DFT results

Task: estimate the r2SCAN+rVV10 result for Hf4MoS8Te2 (P3m1).
Answer: incompressibility 36 GPa